Simulation summary

(ClO2)GeF5 (C2221) / r²SCAN / powder d: 2.67 pm/V / largest d with pump and harmonic polarised alike: 3.64 pm/V / Miller ratio: 0.844 pm/V